Calculated properties

compound & space group & method & result \\
\hline
C$_6$H$_6$NO$_6$P & P2$_1$ & HSE06 & calculated band gap 3.75 eV \\
LiMnF4 & P21/c & r2SCAN+U & mean Bader basin volume (Li) 3.0 Å³; mean Bader basin volume (Mn) 7.7 Å³; mean Bader basin volume (F) 13.7 Å³ \\